DFT results

| compound | space group | system | method | remark | result |
|---|---|---|---|---|---|
| freestanding rutile-type SnO2 (P42/mnm) nanosheet with (100) faces and a thickness of 6 cation layers | - | 1 adsorbed NH3 per face in a 2×1 cell (30 Å²) | LDA on r²SCAN+rVV10 geometries | not checked against measurements | surface energy per unit area (mean of both faces, relative to the crystal and free NH3 at 0 K) 0.42 J m⁻²; energy relative to bulk rutile (P42/mnm) and isolated NH3 at 0 K 131.8 meV per cation; average adsorption energy E_ads per NH3 molecule, referenced to the clean slab (negative if favourable) -2.124 eV |
| cobalt diarsenide | No. 58 | crystal structure from r2SCAN, cell edges c, a, b in order of increasing length | r²SCAN + SOC | - | resistivity–mean free path product for transport along a, constant-λ approximation 47.7 ×10⁻¹⁶ Ω m²; ρ₀λ product along b (constant mean free path approximation) 48.8 ×10⁻¹⁶ Ω m²; c-axis ρ₀λ figure of merit in the constant-mean-free-path approximation 11.4 ×10⁻¹⁶ Ω m²; constant-mean-free-path ρλ (harmonic mean over the three principal axes) 23.2 ×10⁻¹⁶ Ω m² |
| HZO | No. 7 | interstitial Ga (Ga_i) diffusion, an ordered alloy, path: the lowest for long-range travel along one line, charge +1 | HSE06 | not checked against measurements | migration barrier 1.69 eV |
| cyclo-CCH(O)CH2CH2CCHCH2CH_ads at the Rh(111) surface | - | - | rev-vdW-DF2 | this method missed its lab check | formation energy E_f with respect to gaseous H2O, CH4 and H2 7.22 eV |
| silanol-terminated SiO2 (α-cristobalite, (101) face) with 4.9 single ≡Si–OH sites per nm² | - | C atom (in CF2O; bonded to 2 F and O, and to O of the surface) of reacted COF2 (turned into CHF2O2 (with OH from the slab, on Si)), surface coverage 0.61 nm⁻² | r²SCAN ΔSCF on r²SCAN+rVV10 geometries | not checked against measurements; other products may be lower | C 1s binding energy shift vs. gaseous COF2 (reference C bonded to O and 2 F) -0.96 eV; initial-state part of the C 1s shift (relative to C bonded to O and 2 F in gaseous COF2) 0.62 eV; final-state (screening) part of the C 1s shift (relative to C bonded to O and 2 F in gaseous COF2) -1.58 eV |
| a-Al2O3 with F coverage of 7.2 nm⁻² | - | surface Al atom (bonded to F and 4 O, and to F of the adsorbate; 1.8 Å below the adsorbate-free surface's top heavy atom) beside intact adsorbed CHF3, surface coverage 0.90 nm⁻² | PBEsol ΔSCF on r²SCAN+rVV10 geometries | its lab check passed, but had no case like this; one small patch, and a learned potential made the glass; the surface is metastable, as it has a lower form | Al 2p3/2 binding energy shift relative to the substrate peak 0.91 eV |
| InF3 (01-12) surface | - | ligand transfer F* + SiHCl(CH3)2 → Cl* + SiHF(CH3)2, which hands Cl to a top In atom (originally bonded to 6 F), 1.17 nm² surface cell | rev-vdW-DF2//r²SCAN+rVV10 | not checked against measurements | reactant adsorption energy before reaction (negative means binding) -0.42 eV; reaction energy at infinite separation of both reactants and products -0.71 eV; reaction energy from the separated reactants to the adsorbed products, before desorption -1.09 eV; desorption energy of the product molecule 0.38 eV |
| reaction of AlI* with H* forming Al* and HI* on Al/Sc-terminated Al3Sc(111) | - | - | rev-vdW-DF2 | this method missed its lab check; only an estimate, as no saddle converged | reaction barrier referenced to the separately adsorbed reactants 2.21 eV |
| the reaction CH3C(O)NCH2* + O* → CH3C(O)NCH* + OH* on Ru(10-15) | - | - | harmonic transition-state theory on optB88-vdW//rev-vdW-DF2 | the same calculation in rev-vdW-DF2 missed its lab check on barriers | log10 of the forward reaction rate per site in s⁻¹ at unit coverages and 200 °C -2.5; log10 of the forward reaction rate per site in s⁻¹ at unit coverages and 300 °C 0.1; log10 of the forward reaction rate per site in s⁻¹ at unit coverages and 400 °C 1.9; log10 of the reverse rate constant in s⁻¹ at 300 °C, per site at unit coverages 3.6 |
| low-density a-InGaZnO4 (ρ = 5.53 g/cm³) | - | O atom (bonded to 3 In and 1 Zn; to 3 In without the defect; 3.90 Å from the defect) at interstitial H (charge +1; as a hydroxyl; nearest metals Zn at 2.4 Å, Zn at 2.5 Å, Zn at 2.7 Å, In at 3.1 Å and Ga at 3.4 Å) | HSE06 on r²SCAN geometries | such values missed their lab check; a learned potential made the glass; includes a lasting rearrangement of the glass | ¹⁷O quadrupole coupling constant (C_Q) 2.53 MHz |
| [Mn(HO2)2(H2O)4]⁺/⁰ couple in water | - | ligand, in any protonation state: peroxide | LC-ωPBE-D3(BJ)/SMD//B3LYP-D4 with no outer waters and a literature proton hydration energy | the same calculation in ωB97M-V/SMD missed its lab check; the method's mean absolute error on like measurements is 0.44 V | standard redox potential (vs. SHE) 0.30 V |
| zinc-blende GeSi | No. 216 | Br_Ge | r²SCAN with HSE06 band edges | a charge may not be stable | max. stable charge state q 2 e |
| second transition state in the aqueous cleavage of the Si-H bond of Si(OSiH3)3-H (a cluster model of silicon's native oxide) by OH⁻ with N(CH3)4⁺ | - | 3 further explicit waters, etchant at 1 mol/L, its parts already together, associative path; at this point: Si-H breaks | ωB97M-V/SMD//B3LYP-D4 | - | bond order (Wiberg) of the Si–H linkage to the departing fragment 0.20; partial charge on the central Si from IAO population analysis 1.83 e; IAO charge q(H) of the leaving atom -0.42 e |
| Pd3S | No. 63 | crystal structure from r²SCAN, cell edges b, c, a in order of increasing length | LAK + Boltzmann transport with a constant mean free path | not checked against measurements | relative resistivity change in a transverse magnetic field (orbital effect, averaged over three axes, B times mean free path of 100 T nm) 4.3 %; relative resistivity change in a transverse magnetic field (orbital effect, averaged over three axes, B times mean free path of 1000 T nm) 71 %; longitudinal orbital MR (three-axis average, field × mean free path = 100 T nm) 2.0 %; longitudinal orbital MR (three-axis average, field × mean free path = 1000 T nm) 30 % |
| H2O adsorbed at the bare (110) facet of InAs | - | molecularly adsorbed at 0.64 per nm² | r²SCAN+rVV10 | this method missed its lab check | adsorption energy, negative when adsorption is favourable -0.88 eV |
| Au5Ba | No. 191 | DFT-r2SCAN optimised crystal structure | HSE06 + Boltzmann transport with a constant mean free path | the same calculation in r2SCAN missed its lab check; a component's sign depends on the scattering that is assumed; so anisotropic that a polycrystal's value can lie far from the mean | 295 K ordinary Hall coeff. (low field, B along a, − for electrons, + for holes) -0.651 ×10⁻¹⁰ m³/C; low-field ordinary RH (295 K, H ∥ c) -4.10 ×10⁻¹⁰ m³/C; direction-averaged ordinary low-field Hall coefficient RH at 295 K (negative for electrons) -1.80 ×10⁻¹⁰ m³/C |
| surface step CH3CO(ads) → CH3C(ads) + O(ads) on CsCl-structured RuSi(110) with mixed Ru/Si termination | - | - | rev-vdW-DF2 | - | C–O distance in the transition state, breaking bond 1.81 Å; magnitude of the imaginary vibrational wavenumber at the saddle point, slab kept rigid 491 cm-1; net Bader charge of the adsorbate at the transition state -1.77 e; ΔZPE‡ (forward) -0.06 eV |
| otherwise H-passivated (110) surface of Si | - | band of the Si-H stretch of SiH bonded to Si (one mode per cell) at the reacting site after the step Si2H5* → SiH* + SiH4(g) (at two bonded surface atoms (Si-Si2H5 and Si-H)), cell area 1.3 nm² | r²SCAN+rVV10 | the product may have lower forms | mean length of the bonds involved in the stretch 1.510 Å; Cartesian interatomic force constant along the bond 14.9 eV/Å² |
| dissociation of adsorbed CH3C(CH2)NH2 into CH3C(CH)NH2* and H* on Si-terminated CoSi2(111) | - | - | harmonic transition-state theory on r²SCAN+rVV10//rev-vdW-DF2 | the same calculation in rev-vdW-DF2 missed its lab check on barriers | lg(k_fwd/s⁻¹) at 200 °C 8.3; lg(k_fwd/s⁻¹) at 300 °C 9.1; lg(k_fwd/s⁻¹) at 400 °C 9.7; log10 of the reverse rate constant in s⁻¹ at 300 °C, per site at unit coverages 6.2; log10 of the reactive sticking coefficient at 300 °C 0.0 |
| O interstitial in amorphous In-Ga-Zn-O (In:Ga:Zn = 3:1:1) | - | at a site where it rests at charge 0 as a peroxide ion, with O bonded to Ga at 1.95 Å, Zn at 2.14 Å, In at 2.30 Å, and O bonded to Zn at 2.09 Å, In at 2.26 Å, In at 2.43 Å | HISS | a learned potential made the glass; not checked against measurements, and a related check on crystals missed; a single hole may be bound too weakly; one site in one model; includes a lasting rearrangement of the glass | acceptor level (0/1-) below Ec 0.96 eV; double acceptor level (1-/2-) below Ec 1.60 eV; acceptor level (0/1-) above Ev 2.16 eV; double acceptor level (1-/2-) above Ev 1.52 eV |
| the gas-phase protolysis SiH2I2 + HCl → SiH2ClI + HI | - | - | r²SCAN-D4//ωB97X-D3(BJ) | the same calculation in ωB97M-V missed its lab check on activation energies | singlet TS enthalpy relative to isolated reactants (T = 298 K) 126.2 kJ mol⁻¹ |
| CH3OH(ads) → CH2OH(ads) + H(ads) on Ir(111) at a F precoverage of 13.6 nm⁻² | - | surface cell area 1.03 nm² | harmonic transition-state theory on optB88-vdW//rev-vdW-DF2 | the same calculation in rev-vdW-DF2 missed its lab check on clean surfaces' barriers | lg(k_fwd/s⁻¹) at 200 °C 5.0; lg(k_fwd/s⁻¹) at 300 °C 6.3; lg(k_fwd/s⁻¹) at 400 °C 7.2; log10 of the reverse rate constant in s⁻¹ at 300 °C, per site at unit coverages 7.4 |
| β-silicon nitride | No. 176 | Si_i, q = +3, S = 1/2, approximate Cs symmetry | HSE06 | - | total spin-up minus spin-down population of the N atoms 0.42 electrons; total spin-up minus spin-down population of the Si atoms 0.58 electrons |
| cubic aluminum arsenide | - | Si_Al, at the chemical-potential limit giving the lowest formation energy, Δμ(Si) = -0.16 eV, Δμ(Al) = -1.16 eV (elemental references) | r²SCAN with HSE06 band edges | not checked against measurements | formation energy at the VBM for charge state +1 -0.73 eV; formation energy at the VBM for charge state -1 3.61 eV; formation energy for EF in the middle of the band gap 0.32 eV |
| zero-bias junction of w-Al0.67Sc0.33N(0001) with V-terminated VN(111) on both sides | - | 8-cation-layer film, minority cations ordered in zigzag chains, rocksalt VN electrodes strained to the film lattice, monodomain with sharp interfaces, at the contact where P points away from the electrode | r²SCAN+rVV10 | not checked against measurements; an electrode reconstructed | area-normalised count of contacts from film nitrogen to electrode vanadium 25.3 per nm²; shortest distance from a film nitrogen atom to an electrode vanadium atom 2.13 Å; mean interfacial bond length between film N and electrode V 2.23 Å; area-normalised count of contacts from film aluminum to electrode vanadium 14.5 per nm²; shortest distance from a film aluminum atom to an electrode vanadium atom 2.51 Å; mean interfacial bond length between film Al and electrode V 2.75 Å |
| a (100) superlattice of rutile TiO2 and ZrO2 | - | 3 and 3 cation planes in turn, stress-free, space group P2, the ideal rutile cell's axes | LDA | the same calculation in r2SCAN+rVV10 missed its lab check; the cell is polar, so this may be a frozen ferroelectric's response; undoped rutile TiO2 comes out much too soft | soft-mode frequency (E ∥ a) 164 cm-1; b-axis soft-mode frequency 186 cm-1; soft-mode wavenumber along c 269 cm-1; relative contribution of the soft mode to the lattice dielectric constant along a 0.17; soft-mode fraction of the ionic dielectric constant along b 0.61; soft-mode share of the c-axis lattice permittivity 0.52 |
| amorphous multicomponent oxide with In, Ga and Zn cations in a mole ratio of 1:4:1 | - | O atom (bonded to 2 Ga and 1 Zn; 3.52 Å from the defect) at interstitial H (charge -1; as H on metal; nearest metals Ga at 1.6 Å, Ga at 1.7 Å, Ga at 2.9 Å, Ga at 3.1 Å and Ga at 3.2 Å) | HSE06 on r²SCAN geometries | such values missed their lab check; a learned potential made the glass; usually not the lowest form at this charge; the sign means little, as η is near 1 | ¹⁷O quadrupole coupling constant (C_Q) -4.97 MHz |
| AuCu3-type Pb3La | - | DFT-r2SCAN optimised crystal structure | HSE06 + Boltzmann transport with a constant mean free path | the same calculation in r2SCAN missed its lab check; the mean Hall coefficient's sign depends on the scattering that is assumed | ordinary Hall coefficient R0 in the weak-field limit at 295 K (negative for electron-like carriers) 1.34 ×10⁻¹⁰ m³/C |
| gaseous ZrCp(OH) | - | name: (cyclopentadienyl)(hydroxo)zirconium | ωB97M-V//ωB97X-D3(BJ) | - | energy change of the cation on relaxation from the neutral geometry -0.04 eV |
| zinc-blende GaP | F-43m | W on Ga's site, net spin 2 μB at charge +1 and 1 μB at charge 0 | r2SCAN | such values missed their lab check | reorganization energy in charge state +1, from the optimized geometry of charge state 0 0.08 eV; dimensionless Huang–Rhys coupling constant S for the defect relaxing in charge state +1 from its charge 0 geometry 3.0; effective phonon energy ħΩ in charge state +1, along the +1/0 configuration coordinate 23 meV; reorganization energy in charge state 0, from the optimized geometry of charge state +1 0.08 eV; dimensionless Huang–Rhys coupling constant S for the defect relaxing in charge state 0 from its charge +1 geometry 3.0; effective phonon energy ħΩ in charge state 0, along the +1/0 configuration coordinate 23 meV |
| rock-salt zirconium mononitride | No. 225 | Ge_Zr | PBEsol | not checked against measurements | relaxation volume ΔV_rel 1.2 Å3; biaxial strain coefficient of the formation energy, (001) plane, tensile strain positive -32 meV/%; ∂E_form/∂ε for [100] uniaxial loading with free lateral relaxation, tensile strain positive -13 meV/% |
| an isolated pair of neutral Kr and Sn atoms | - | lowest electronic state found, relative to the separate atoms | scalar-relativistic CCSD(T) | not checked against measurements | interaction energy at a separation of 1.5 Å 33.23 eV; interaction energy at a separation of 1.6 Å 23.22 eV; interaction energy at a separation of 1.8 Å 11.34 eV; interaction energy at a separation of 2 Å 5.537 eV; interaction energy at a separation of 2.2 Å 2.677 eV; interaction energy at a separation of 2.4 Å 1.258 eV |